First-principles data

compound & symmetry & functional & K0 [GPa] \\
\hline
MgY3Pd2CuAl2 & Amm2 & PET-MAD-S 1.6 (machine-learned potential) & 73 \\